crystal; case; method; remark; result
a-Tm0.9Ga0.1O1.5/gallium nitride heterojunction; -; r²SCAN with hybrid band edges; "a learned potential made the glass; 4f levels left out"; valence-edge offset (barrier for holes from the semiconductor into the insulator) 1.292 eV
TiIr3(111)/beryllium oxide (0001)A; -; r²SCAN+rVV10 with HSE06 band edges; this method failed a lab check: a barrier's change between two metals on one substrate; "Schottky barrier height for electrons 4.76 eV; Schottky barrier height for holes 4.84 eV"
H_i at the NiSi2(111)/Si(111) interface, type B; 1.95·10¹⁴ at./cm²; HSE06; "another sort of site lies lower; an idealized interface; the same calculation in r2SCAN failed its lab check"; "ΔE (main interface site → interstitial site in Si interior) 1.38 eV; energy of an interstitial at the interface relative to the main interface site 0.00 eV; relative energy of an interstitial in the bulk of NiSi2 (main interface site as zero) 1.44 eV"
I-42d CuInSe2(110) on Pmc21 ScAlN2(110) [wurtzite (10-10)]; -; r²SCAN+rVV10 with HSE06 band edges; -; "valence band step from the substrate to the film 0.99 eV; conduction band step from the substrate to the film -2.48 eV"
1L molybdenum ditelluride contacted by iron(110); -; r²SCAN+rVV10 with HSE06 band edges; this method failed a lab check: a barrier's change between two contacts, against spectra; "Schottky barrier height for electrons 0.696 eV; Schottky barrier height for holes 0.68 eV"
copper tantalum selenide (110) covered by Bi2TeO5(100); -; r²SCAN+rVV10; -; "work of separation 0.57 J/m2; shortest nearest-neighbour distance across the interface 1.95 angstrom; interface dipole potential -0.61 eV"
P63/mmc Ti(0001) on R-3 MgPSe3(0001); -; r²SCAN+rVV10; -; "shortest nearest-neighbour distance across the interface 2.40 angstrom; interface dipole potential -0.96 eV"
rhombohedral copper aluminum oxide (01-12) covered by BaAg5(10-10); -; r²SCAN+rVV10; -; "shortest nearest-neighbour distance across the interface 2.55 angstrom; interface dipole potential -0.61 eV"